Task: estimate the RPBE//rev-vdW-DF2 result for the reaction Ni(tmeda)Cl* → NiCl* + tmeda* on Al-terminated Ni2Al3(10-11) (tmeda: tetramethylethylenediamine) (remark: the saddle is mainly another motion than the bond's breaking).
Answer: forward activation barrier from the adsorbed reactant 0.60 eV

Task: estimate the rev-vdW-DF2 result for the surface step Al(CH3CH(CH2)CH3)(CH3O)* → Al(CH3O)* + CH3CH(CH2)CH3* on ZrAl3(110) (D023 structure, Al-terminated) (remark: this method missed its lab check).
Answer: forward activation barrier from the adsorbed reactant 0.92 eV

Q: What does rev-vdW-DF2 give for the reaction Ni(iPr-amd)2* → Ni(iPr-amd)* + iPr-amd* on Ni/Si-terminated NiSi(111) precovered with 3.9 CH3 per nm² (1.54 nm² cell, iPr-amd: N,N'-diisopropylacetamidinate) (remark: this method missed its lab check on clean surfaces' barriers; an adsorbed state may be short-lived; the surface itself rearranges; the layer rearranges into a higher form than its reference, and a lower one may exist; a lower path may have been missed)?
A: The forward activation barrier from the adsorbed reactant is 0.33 eV.

Q: What does RPBE//rev-vdW-DF2 give for the reaction Rh(EtCp)(chd)* → Rh(cyclo[C(CHCH3)CHCHCHCH])(chd)* + H* on Rh(211) precovered with 11.2 H per nm² (1.78 nm² cell, chd: 1,3-cyclohexadiene) (remark: the reactant is unbound in this method, so this means little)?
A: The forward activation barrier from the adsorbed reactant is 0.64 eV.

Task: estimate the rev-vdW-DF2 result for the reaction Hf(MeCp)2(NH)* → Hf(MeCp)2* + NH* on Hf/N-terminated HfN(100) (remark: this method missed its lab check; an adsorbate's ring lies on the surface, and has nearly left its metal; the barrier may be far too high, as the path may not begin at the reactant's lowest pose).
Answer: forward activation barrier from the adsorbed reactant 2.18 eV

Q: What does optB88-vdW//rev-vdW-DF2 give for the reaction Cu(Me-amd)* → Cu(CH3NC(CH3)NCH2)* + H* on Al-terminated θ-CuAl2(001) precovered with 2.7 CH3CH(CH2)CH3 per nm² (1.46 nm² cell, Me-amd: N,N'-dimethylacetamidinate) (remark: the same calculation in rev-vdW-DF2 missed its lab check on clean surfaces' barriers; the surface itself rearranges; the layer rearranges into a higher form than its reference, and a lower one may exist; the search may have missed a lower arrangement of the layer)?
A: The forward activation barrier from the adsorbed reactant is 0.93 eV, the transition-state energy referenced to the vapor-phase reactant is -3.67 eV and the transition-state destabilisation relative to the clean surface, both energies referenced to the gas (positive = less stable) is 0.18 eV.

Task: estimate the r²SCAN+rVV10//rev-vdW-DF2 result for the reaction MoCp(CO)2(NO)* → Mo(cyclo[CCHCHCHCH])(CO)2(NO)* + H* on Mo(110) precovered with 4.6 NH per nm² (1.75 nm² cell) (remark: the same calculation in rev-vdW-DF2 missed its lab check on clean surfaces' barriers; an adsorbed state may be short-lived; the barrier may be far too high, as the path may not begin at the reactant's lowest pose).
Answer: forward activation barrier from the adsorbed reactant 1.35 eV

Q: What does r²SCAN+rVV10//rev-vdW-DF2 give for the reaction NH3* → NH2* + H* on Ir(100) (remark: the same calculation in rev-vdW-DF2 missed its lab check)?
A: The forward activation barrier from the adsorbed reactant is 1.04 eV and the transition-state energy referenced to the vapor-phase reactant is -0.51 eV.

Q: What does rev-vdW-DF2 give for *CH3CH(CH3)CH3 → *CH3C(CH3)CH3 + *H on NiAl(100) (Al-terminated) (remark: this method missed its lab check)?
A: The forward activation barrier from the adsorbed reactant is 1.21 eV and the transition-state energy referenced to the vapor-phase reactant is 0.84 eV.

Task: estimate the rev-vdW-DF2 result for the reaction Ru(CH2CHCHCH2)(PhEt)* → Ru(PhEt)* + CH2CHCHCH2* on Ru(0001) precovered with 7.5 CO per nm² (1.59 nm² cell, PhEt: ethylbenzene) (remark: this method missed its lab check on clean surfaces' barriers; an adsorbate's ring lies on the surface, and has nearly left its metal; an adsorbed state may be short-lived; a lower path may have been missed; only an estimate, as no saddle converged).
Answer: forward activation barrier from the adsorbed reactant 1.90 eV

Q: What does optB88-vdW//rev-vdW-DF2 give for the reaction acac* → CH3C(CH)O* + CH3CO* on Al/Ru-terminated RuAl(110) (acac: acetylacetonate) (remark: the same calculation in rev-vdW-DF2 missed its lab check)?
A: The forward activation barrier from the adsorbed reactant is 0.77 eV.

Q: What does optB88-vdW//rev-vdW-DF2 give for *SiHI2 → *SiHI + *I on Mo5Si3(110) (Si-terminated) (remark: the same calculation in rev-vdW-DF2 missed its lab check)?
A: The forward activation barrier from the adsorbed reactant is 0.47 eV.

Task: estimate the rev-vdW-DF2 result for the reaction SiH4* → SiH3* + H* on Si-terminated tetragonal MoSi2(112) precovered with 2.4 (CH3)3CN per nm² (1.65 nm² cell) (remark: this method missed its lab check on clean surfaces' barriers).
Answer: forward activation barrier from the adsorbed reactant 1.01 eV, Ea of the reverse step, with the products adsorbed apart as the reference 1.81 eV and transition-state energy referenced to the vapor-phase reactant 0.75 eV

Q: What does optB88-vdW//rev-vdW-DF2 give for Si3H8* → SiH3SiH2* + SiH3* on Cl-precovered, Si-terminated Mo3Si(110) (8.9 Cl/nm²) (1.35 nm² cell) (remark: the same calculation in rev-vdW-DF2 missed its lab check on clean surfaces' barriers; the layer rearranges into a higher form than its reference, and a lower one may exist; DFT didn't follow the whole path)?
A: The forward activation barrier from the adsorbed reactant is 2.69 eV, the Ea of the reverse step, with the products adsorbed apart as the reference is 0.97 eV and the transition-state energy referenced to the vapor-phase reactant is 2.20 eV.

Task: estimate the optB88-vdW//rev-vdW-DF2 result for Si3H8* → SiH3SiH2SiH2* + H* on the Si-terminated CoSi2(111) surface with 1.8 PF3/nm² preadsorbed (1.12 nm² cell) (remark: the same calculation in rev-vdW-DF2 missed its lab check on clean surfaces' barriers).
Answer: forward activation barrier from the adsorbed reactant 0.64 eV, Ea of the reverse step, with the products adsorbed apart as the reference 1.19 eV and transition-state energy referenced to the vapor-phase reactant -0.12 eV

Task: estimate the RPBE//rev-vdW-DF2 result for the decomposition Si(CH3)2(CHCH2)* → Si(CH3)2* + CH2CH* on CuAl(001) in its η2 phase (Al/Cu-terminated, axes b < c < a).
Answer: forward activation barrier from the adsorbed reactant 1.49 eV